Computed values

With HISS, we obtain for hexagonal ordered Sr0.5Ca0.5Pt3In2 [P6/mmm] (remark: doubtful) a density of states within about 0.4 eV of the Fermi level of 0.181 states/eV per atom. Calculations on tetragonal Ba2MnZn2As2O2 [I4/mmm] (FM state) with DFT-LDA yield a density of states within about 0.4 eV of the Fermi level of 0.297 states/eV per atom, a spin polarisation near the Fermi level of -68.18 % and a largest spin moment on one atom of 3.595 μB. With r²SCAN, we obtain for monoclinic HfNbCrN3 [C2/m] (remark: not the ground state) a density of states within about 0.4 eV of the Fermi level of 0.374 states/eV per atom, a spin polarisation near the Fermi level of 19.08 %, a largest spin moment on one atom of 2.829 μB and an energy relative to the Imm2 order of -10.86 meV/atom. Calculations on orthorhombic HfRh [Pmma] with r2SCAN+SOC yield a density of states within about 0.4 eV of the Fermi level of 0.747 states/eV per atom. With r²SCAN, we obtain for rhombohedral V3Cr4 [R-3] (+1% [0001] uniaxial strain) a density of states within about 0.4 eV of the Fermi level of 0.868 states/eV per atom, an energy relative to the unstrained cell of 0.433 meV/atom and a uniaxial stress, positive in tension of 1.004 GPa. With r²SCAN, we obtain for trigonal La6TiNbBi10 [P-31m] (+1% equibiaxial strain in (0001), other strain components zero) a density of states within about 0.4 eV of the Fermi level of 0.527 states/eV per atom. Calculations on rhombohedral Ca2LaAg2Al7 [R-3m] with GGA-PBEsol yield a density of states within about 0.4 eV of the Fermi level of 0.411 states/eV per atom. Calculations on AgCd5 [I4/mcm] with r2SCAN-L yield a density of states within about 0.4 eV of the Fermi level of 0.320 states/eV per atom.